Simulation summary

Crystal & Space group & Functional & Density [g/cm³] & Energy above competing phases [meV/atom] & Cohesive energy [eV/atom] \\
\hline
B2SeS2 & C2 & r2SCAN+rVV10 & 3.02 & 35 & 4.65 \\